{"formula": "BaO₃Ta", "sg": "No. 221", "xc": "r²SCAN", "energy width ΔE of the transparent range above the lowest plasmon resonance [eV]": 0.06, "bandwidth of hyperbolic dispersion [eV]": 0.00, "C*": 49, "lightness in CIE L*a*b* colour space": 53, "redness (a*)": 4, "color coordinate b*": 49}
{"formula": "Ba₂CaHg", "sg": "No. 123", "xc": "r²SCAN", "energy width ΔE of the transparent range above the lowest plasmon resonance [eV]": 0.00, "bandwidth of hyperbolic dispersion [eV]": 0.00, "C*": 9, "lightness in CIE L*a*b* colour space": 80, "redness (a*)": 8, "color coordinate b*": -3}
{"formula": "LiMoO₃", "sg": "No. 44", "xc": "r²SCAN", "energy width ΔE of the transparent range above the lowest plasmon resonance [eV]": 1.34, "bandwidth of hyperbolic dispersion [eV]": 0.00, "lightness in CIE L*a*b* colour space": 45, "minimum plasma frequency over polarization directions [eV]": 4.72, "solar absorptance of a flat surface [%]": 40, "LSPR quality factor −ε′/ε″ (λ = 633 nm)": 2.18}
{"formula": "Ag₄ISr₃", "sg": "No. 166", "xc": "r²SCAN+rVV10", "energy width ΔE of the transparent range above the lowest plasmon resonance [eV]": 0.00, "bandwidth of hyperbolic dispersion [eV]": 0.48, "C*": 7, "lightness in CIE L*a*b* colour space": 80, "redness (a*)": 0.00, "color coordinate b*": 7}
{"formula": "BeSbBr4", "sg": "P-42c", "xc": "r²SCAN+rVV10", "energy width ΔE of the transparent range above the lowest plasmon resonance [eV]": 1.32, "bandwidth of hyperbolic dispersion [eV]": 1.77, "C*": 25, "lightness in CIE L*a*b* colour space": 52, "redness (a*)": 24, "color coordinate b*": 6}
{"formula": "Ba₂O₆TeTl", "sg": "No. 225", "xc": "r²SCAN", "energy width ΔE of the transparent range above the lowest plasmon resonance [eV]": 0.48, "bandwidth of hyperbolic dispersion [eV]": 0.00, "C*": 13, "lightness in CIE L*a*b* colour space": 41, "redness (a*)": 12, "color coordinate b*": 5}
{"formula": "BrCsF", "sg": "No. 123", "xc": "r²SCAN", "energy width ΔE of the transparent range above the lowest plasmon resonance [eV]": 4.44, "bandwidth of hyperbolic dispersion [eV]": 3.29, "C*": 1, "lightness in CIE L*a*b* colour space": 66, "redness (a*)": 0.00, "color coordinate b*": 1}
{"formula": "Li3MgAu2In2", "sg": "P-4m2", "xc": "r²SCAN", "energy width ΔE of the transparent range above the lowest plasmon resonance [eV]": 0.00, "bandwidth of hyperbolic dispersion [eV]": 0.00, "C*": 48, "lightness in CIE L*a*b* colour space": 85, "redness (a*)": 10, "color coordinate b*": 47}
{"formula": "Cl₆O₂PbW₂", "sg": "No. 71", "xc": "r²SCAN+rVV10", "energy width ΔE of the transparent range above the lowest plasmon resonance [eV]": 1.50, "bandwidth of hyperbolic dispersion [eV]": 1.61, "C*": 15, "lightness in CIE L*a*b* colour space": 48, "redness (a*)": 14, "color coordinate b*": 5}
{"formula": "SrHg", "sg": "Pm-3m", "xc": "r²SCAN", "energy width ΔE of the transparent range above the lowest plasmon resonance [eV]": 0.00, "bandwidth of hyperbolic dispersion [eV]": 0.00, "lightness in CIE L*a*b* colour space": 85, "minimum plasma frequency over polarization directions [eV]": 5.43, "solar absorptance of a flat surface [%]": 28, "LSPR quality factor −ε′/ε″ (λ = 633 nm)": 1.31}
{"formula": "Ba₃F₄Sb", "sg": "No. 123", "xc": "r²SCAN+rVV10", "energy width ΔE of the transparent range above the lowest plasmon resonance [eV]": 1.83, "bandwidth of hyperbolic dispersion [eV]": 1.54, "C*": 20, "lightness in CIE L*a*b* colour space": 30, "redness (a*)": 18, "color coordinate b*": -9}
{"formula": "AcCu₃O₆Sr₂", "sg": "No. 12", "xc": "r²SCAN+rVV10", "energy width ΔE of the transparent range above the lowest plasmon resonance [eV]": 0.32, "bandwidth of hyperbolic dispersion [eV]": 1.44, "C*": 18, "lightness in CIE L*a*b* colour space": 40, "redness (a*)": 11, "color coordinate b*": -14}
{"formula": "Cu₂NaS₂", "sg": "No. 166", "xc": "r²SCAN+rVV10", "energy width ΔE of the transparent range above the lowest plasmon resonance [eV]": 0.16, "bandwidth of hyperbolic dispersion [eV]": 0.88, "C*": 17, "lightness in CIE L*a*b* colour space": 39, "redness (a*)": 17, "color coordinate b*": -3}
{"formula": "BaCaPt", "sg": "No. 62", "xc": "r²SCAN", "energy width ΔE of the transparent range above the lowest plasmon resonance [eV]": 0.00, "bandwidth of hyperbolic dispersion [eV]": 0.00, "C*": 39, "lightness in CIE L*a*b* colour space": 78, "redness (a*)": -3, "color coordinate b*": 39}
{"formula": "Rb2Ag3BH4", "sg": "P3", "xc": "r²SCAN+rVV10", "energy width ΔE of the transparent range above the lowest plasmon resonance [eV]": 0.28, "bandwidth of hyperbolic dispersion [eV]": 1.91, "C*": 17, "lightness in CIE L*a*b* colour space": 85, "redness (a*)": -6, "color coordinate b*": 16}
{"formula": "BaHg", "sg": "No. 221", "xc": "r²SCAN+rVV10", "energy width ΔE of the transparent range above the lowest plasmon resonance [eV]": 0.00, "bandwidth of hyperbolic dispersion [eV]": 0.00, "C*": 6, "lightness in CIE L*a*b* colour space": 83, "redness (a*)": 0.00, "color coordinate b*": -6}